| formula | symmetry | case | functional | result |
|---|---|---|---|---|
| AlN | - | Ru_Al center | DD-RSH-CAM | distance from the Ru atom to its nearest neighbour, N (charge 0) 2.01 Å; displacement of the Ru atom from the lattice site (charge 0) 0.18 Å; distance from the Ru atom to its nearest neighbour, N (charge -1) 2.13 Å; displacement of the Ru atom from the lattice site (charge -1) 0.05 Å; distance from the Ru atom to its nearest neighbour, N (charge -2) 2.20 Å; displacement of the Ru atom from the lattice site (charge -2) 0.20 Å |
| h-BN | P63/mmc | interstitial Ru | DD-RSH-CAM | distance from the Ru atom to its nearest neighbour, N (charge +2) 2.19 Å; distance from the Ru atom to its nearest neighbour, N (charge +1) 2.24 Å; distance from the Ru atom to its nearest neighbour, B (charge 0) 2.34 Å; distance from the Ru atom to its nearest neighbour, B (charge -1) 2.09 Å; distance from the Ru atom to its nearest neighbour, B (charge -2) 1.98 Å |
| Al₃YN₄ | Cm, no. 8 | Ru_Y center, ordered alloy | HSE06 hybrid DFT | distance from the Ru atom to its nearest neighbour, N (charge +3) 1.84 Å; displacement of the Ru atom from the lattice site (charge +3) 0.05 Å; distance from the Ru atom to its nearest neighbour, N (charge +2) 1.86 Å; displacement of the Ru atom from the lattice site (charge +2) 0.02 Å; distance from the Ru atom to its nearest neighbour, N (charge +1) 1.92 Å; displacement of the Ru atom from the lattice site (charge +1) 0.14 Å |
| Al₇InN₈ | Cm, no. 8 | Ru_In center, ordered alloy | DD-RSH-CAM | distance from the Ru atom to its nearest neighbour, N (charge +3) 1.84 Å; displacement of the Ru atom from the lattice site (charge +3) 0.04 Å; distance from the Ru atom to its nearest neighbour, N (charge +2) 1.86 Å; displacement of the Ru atom from the lattice site (charge +2) 0.08 Å; distance from the Ru atom to its nearest neighbour, N (charge +1) 1.92 Å; displacement of the Ru atom from the lattice site (charge +1) 0.08 Å |